Within HSE06+D3(BJ), Sr4Te2Br3Cl (Cm) is found to have a heat of formation of -2.37 eV per atom.
Within DFT-HSE06, ordered Sn0.2Si0.4Ge0.4 (Cm) (pressure: 0.5 GPa) is found to have an atomic volume of 23.6 Å³/atom.